Calculated properties

formula & space group & system & method & result \\
\hline
Hf4Ag3AuCu16 & P-43m & at 3 GPa & r²SCAN & lattice constant a 6.856 Å; density 11.60 g/cm³; mean distance to the nearest neighbour 2.556 Å; shortest distance from Cu to its first shell of neighbours 2.416 Å; longest distance from Cu to its first shell of neighbours 2.440 Å; change in volume -1.758 % \\
rhombohedral Al$_{2}$B$_{2}$GaSb$_{5}$ & R3m & under 4 GPa pressure & r2SCAN-L & volume 23.4 Å³ per atom \\
orthorhombic Ga$_{5}$InN$_{6}$ & Pmm2 & - & GGA-PBEsol & calculated band gap 1.05 eV \\
MgSc2O & R-3m & - & r²SCAN & volume 17.2 Å³ per atom \\